First-principles data

Q: What does r²SCAN give for SnFe3 (Pm-3m, #221)?
A: The volume-normalized absorption cross section of a small nanosphere in water (400–700 nm) is 21 μm²/μm³ and the volume-normalized absorption cross section of a small nanosphere in water (700–1350 nm) is 5.0 μm²/μm³.

Q: What does r²SCAN give for Pt4IrRh4 (I4/mmm, #139)?
A: The volume-normalized absorption cross section of a small nanosphere in water (400–700 nm) is 7.6 μm²/μm³ and the volume-normalized absorption cross section of a small nanosphere in water (700–1350 nm) is 1.6 μm²/μm³.

Q: What does r²SCAN give for Au5Ag2Mg2 (P-1, #2)?
A: The volume-normalized absorption cross section of a small nanosphere in water (400–700 nm) is 29 μm²/μm³ and the volume-normalized absorption cross section of a small nanosphere in water (700–1350 nm) is 1.7 μm²/μm³.

Q: What does r²SCAN give for BiZrHf (P4/nmm, #129)?
A: The volume-normalized absorption cross section of a small nanosphere in water (400–700 nm) is 15 μm²/μm³ and the volume-normalized absorption cross section of a small nanosphere in water (700–1350 nm) is 6.2 μm²/μm³.

Q: What does r²SCAN give for Ga3CuPd4Y2 (P-4m2, #115)?
A: The volume-normalized absorption cross section of a small nanosphere in water (400–700 nm) is 27 μm²/μm³ and the volume-normalized absorption cross section of a small nanosphere in water (700–1350 nm) is 4.4 μm²/μm³.

Q: What does r²SCAN give for BaLaB2O6 (R-3, #148)?
A: The volume-normalized absorption cross section of a small nanosphere in water (400–700 nm) is 2.0 μm²/μm³ and the volume-normalized absorption cross section of a small nanosphere in water (700–1350 nm) is 9.7 μm²/μm³.

Task: estimate the r²SCAN result for CuAg4Ga7 (P-3m1).
Answer: volume-normalized absorption cross section of a small nanosphere in water (400–700 nm) 6.6 μm²/μm³ and volume-normalized absorption cross section of a small nanosphere in water (700–1350 nm) 1.9 μm²/μm³

Q: What does r²SCAN give for Sc2RuZnC (P4/mmm)?
A: The volume-normalized absorption cross section of a small nanosphere in water (400–700 nm) is 16 μm²/μm³ and the volume-normalized absorption cross section of a small nanosphere in water (700–1350 nm) is 4.6 μm²/μm³.